Computed values

As measured, NbS2Cl2 (C2/m) has a band gap of 1.89 eV (single crystal, 298 K, indirect, optical absorption). According to r2SCAN+rVV10, NbS2Cl2 [Cc] has a calculated electronic band gap of 1.86 eV.
At the HSE06 level, MnBiTe2I [R3m] shows a calculated electronic band gap of 1.73 eV.